Computed values

When orthorhombic Fr2MnSe2 (Ibam, No. 72) is calculated with r2SCAN+rVV10, the Bader volume averaged over Fr sites is 44.3 Å³, the Bader volume averaged over Mn sites is 14.2 Å³ and the Bader volume averaged over Se sites is 41.1 Å³.
We ran r2SCAN+rVV10 on AgBi2Se3Cl (P21/m) and found that its elastic stiffness C46 is -2.1 GPa.
We ran r2SCAN+rVV10 on monoclinic CsAcMnTe3 (P21/m, No. 11) and found that its hole effective mass along b is 0.34 mₑ and its m*h,a is 4.0 mₑ.
When hexagonal BaRu2In9 (P6/mmm, No. 191) is calculated with DFT (r2SCAN), the mean interband ε″ (800–2500 nm) is 22.
When monoclinic Sr2CaTaO6 (P21/c, No. 14) is calculated with DFT (r2SCAN), the Drude plasma energy ħΩ_p is 0.58 eV, the RMS Fermi velocity is 0.73 ×10⁵ m/s, the figure of merit ρ0λ is 112 ×10⁻¹⁶ Ω m², the lowest plasma frequency ωp is 0.51 eV, the Drude plasma energy (maximum over directions) is 0.64 eV and the ρλ along the most favorable axis is 98.4 ×10⁻¹⁶ Ω m².
When triclinic CuNbO3Cl (P-1, No. 2) is calculated with r2SCAN+U, the Cu 3d electron count per atom (filled states) is 9.2, the band center ε_3d − E_VBM of occupied Cu states is -3.53 eV, the Nb 4d electron count per atom (filled states) is 2.6, the band center ε_4d − E_VBM of occupied Nb states is -3.90 eV, the O 2p electron count per atom (filled states) is 4.9 and the band center ε_2p − E_VBM of occupied O states is -2.96 eV.
We ran r2SCAN+U on CaW(PO4)2 (C2/m) and found that its mass density is 4.54 g/cc.
When Ba3ErSb3 (C2/c) is calculated with r2SCAN+rVV10 shifted to the HSE06 gap (remark: 4f levels left out), the calculated absorption onset relative to the band gap is 0.29 eV, the lowest photon energy with direct absorption coefficient α_dir ≥ 10 μm⁻¹ is 1.61 eV, the direct-transition absorption coefficient α(589 nm) is 28 per μm and the ideal solar conversion efficiency of a 0.5 micron thick PV cell without phonon-assisted absorption is 18.0 %.
When orthorhombic RbTmMgTe3 (Cmcm, No. 63) is calculated with r2SCAN+rVV10 (remark: 4f levels left out), the energy above the hull (EAH) is 7 meV atom⁻¹, the mass density is 5.30 g/cc and the spin-orbit-corrected formation energy per atom is -1.402 eV/atom.
When monoclinic RbRu(SO4)2 (C2/m, No. 12) is calculated with DFT (r2SCAN), the O 2p electron count per atom (filled states) is 4.9 and the band center ε_2p − E_VBM of occupied O states is -5.07 eV.
When monoclinic Li2AlB5O10 (P21/c, No. 14) is calculated with DFT (r2SCAN), the hole effective mass along b is 6.2 mₑ, the mh* (6° from c) is 7.0 mₑ and the hole effective mass at 6° from the normal to the bc plane is 42 mₑ.
When tetragonal Y2VPt9 (P4/mmm, No. 123) is calculated with DFT (r2SCAN), the modulus of rigidity is 84.1 GPa, the E is 222 GPa, the Poisson coefficient is 0.32, the mass density is 16.8 g/cc, the B is 203 GPa and the universal anisotropic index is 0.29.
We ran DFT (r2SCAN) on trigonal Ca6N3I2Cl (P-3m1, No. 164) and found that its Bader partial charge averaged over Ca sites is 1.44 e, its Bader partial charge averaged over N sites is -2.04 e, its Bader partial charge averaged over I sites is -0.82 e and its Bader partial charge averaged over Cl sites is -0.88 e.
We ran r2SCAN+rVV10 on tetragonal SrIn2Bi (P4/mmm, No. 123) and found that its volume per atom is 29 Å^3/atom.
When cubic Rb2CdNpO6 (Fm-3m, No. 225) is calculated with DFT (r2SCAN), the optical absorption per unit volume of a small spherical particle in water between 400 and 700 nm is 7.9 μm²/μm³ and the optical absorption per unit volume of a small spherical particle in water between 700 and 1350 nm is 7.4 μm²/μm³.
When monoclinic K2NaUBr8 (P2/m, No. 10) is calculated with r2SCAN+U shifted to the HSE06 gap, the static index of refraction (electronic only) is 1.77, the optical dielectric constant is 3.15, the optical constant n at 589 nm is 1.80, the birefringence Δn at long wavelengths is 0.062, the Δn(589 nm) is 0.252 and the lowest photon energy with direct absorption coefficient α_dir ≥ 1 μm⁻¹ is 1.77 eV.
We ran DFT (r2SCAN) on tetragonal Mg3Ag4Ge (I4/mmm, No. 139) and found that its Drude plasma energy ħΩ_p is 5.98 eV, its RMS Fermi velocity is 10.5 ×10⁵ m/s and its figure of merit ρ0λ is 15.3 ×10⁻¹⁶ Ω m².
When monoclinic NaCu(SO4)F (C2/c, No. 15) is calculated with r2SCAN+U, the Bader partial charge averaged over Na sites is 0.91 e, the Bader partial charge averaged over Cu sites is 1.40 e, the Bader partial charge averaged over S sites is 4.06 e, the Bader partial charge averaged over O sites is -1.41 e and the Bader partial charge averaged over F sites is -0.73 e.
We ran DFT (r2SCAN) on monoclinic Ca2CuIrO6 (C2/m, No. 12) and found that its bulk modulus B0 is 110 GPa.
We ran DFT (r2SCAN) on hexagonal Zr3Mn2In3 (P-62m, No. 189) and found that its unscreened intraband plasma energy is 3.16 eV, its unscreened plasma energy (minimum over polarisation directions) is 2.33 eV, its first (lowest) plasmon energy is 14.28 eV, its −Re(ε)/Im(ε) at a wavelength of 633 nm is 0.04, its fraction of incident sunlight absorbed by an opaque specimen is 44 % and its light transmittance τv of a 10 nm layer is 25 %.
When monoclinic La5Ni5Zn2 (C2/m, No. 12) is calculated with DFT (r2SCAN), the ρλ product along the least favorable axis is 38.5 ×10⁻¹⁶ Ω m².
We ran DFT (r2SCAN) on Sc4Pd2Ga5 (P2/m) and found that its interband imaginary permittivity ε″ at 0.5 eV is 94, its interband imaginary permittivity ε″ at 0.75 eV is 56, its interband imaginary permittivity ε″ at 1 eV is 43, its interband imaginary permittivity ε″ at 1.25 eV is 32, its interband imaginary permittivity ε″ at 1.5 eV is 26 and its interband imaginary permittivity ε″ at 2 eV is 15.
We ran DFT (r2SCAN) on monoclinic KLiMgS2 (C2/m, No. 12) and found that its energy above the hull (EAH) is 5 meV atom⁻¹, its cohesive energy per atom is 3.56 eV/atom and its mass density is 1.89 g/cc.
We ran r2SCAN with spin–orbit coupling on Ni12CuZn3 (P4/mmm) and found that its MAE density is 0.23 MJ/m³, its magnetic anisotropy energy (MAE) is 0.021 meV per magnetic atom, its μ₀H_a is 1.4 T, its hardness parameter κ is 1.33, its theoretical limit of the magnetic energy product (BH)_max is 32 kJ/m³ and its spin magnetization is 0.40 T.
When tetragonal BiPd2O4 (I41/a, No. 88) is calculated with DFT (r2SCAN), the 450 nm reflectance is 28 %, the 550 nm reflectance is 23 %, the 633 nm reflectance is 27 % and the 650 nm reflectance is 27 %.
When monoclinic K2CuP3S9 (P21/c, No. 14) is calculated with r2SCAN+rVV10, the dNN(P–S) is 1.96 Å, the dNN(Cu–S) is 2.26 Å and the dNN(K–S) is 3.21 Å.
When monoclinic Tl2CuHgI6 (C2/m, No. 12) is calculated with r2SCAN+rVV10, the CBM effective mass is 1.80 mₑ.
We ran DFT (r2SCAN) on Sc2MgS (R3m) and found that its volume per atom is 22 Å^3/atom.
When monoclinic K(NH3)2S (C2/c, No. 15) is calculated with r2SCAN+rVV10, the unscreened intraband plasma energy is 2.71 eV, the unscreened plasma energy (minimum over polarisation directions) is 0.02 eV, the first (lowest) plasmon energy is 2.30 eV, the interband absorption onset energy is 2.70 eV, the above-plasmon transparency window width is 0.40 eV and the fraction of incident sunlight absorbed by an opaque specimen is 72 %.
We ran r2SCAN+rVV10 on triclinic C12H8Cu3N14O6 (P-1, No. 2) and found that its magnetic moment per atom is 0.1 μB per atom.
We ran DFT (r2SCAN) on tetragonal BaPdCuSn2 (I-4m2, No. 119) and found that its principal component of the electric field gradient at the barium site is -1.91 ×10²¹ V/m², its η of the EFG at Ba is 0.00, its Ba quadrupolar coupling constant CQ (absolute value) is 10.9 MHz, its highest nuclear quadrupole resonance frequency of barium is 5.46 MHz, its principal component of the electric field gradient at the palladium site is 2.33 ×10²¹ V/m² and its η of the EFG at Pd is 0.00.
We ran DFT (r2SCAN) on Sr2PtAu3Al4 (P-4m2) and found that its Bader volume averaged over Sr sites is 18.4 Å³, its Bader volume averaged over Pt sites is 30.2 Å³, its Bader volume averaged over Au sites is 34.5 Å³ and its Bader volume averaged over Al sites is 9.6 Å³.